{"compound": "YGa₃Al₂(11-20)", "space_group": "P-3m1", "system": "11.3 Å thick layer", "method": "WC", "remark": "doubtful: it includes the strain energy of another functional's geometry", "surface energy σ [J/m²]": 1.08}